First-principles data

With the study of doping limits (r2SCAN+rVV10, against HSE06's band edges), we obtain for SnAuCsSe3 in C2/m, #12 an n-type doping limit below the conduction band minimum of 0.211 eV.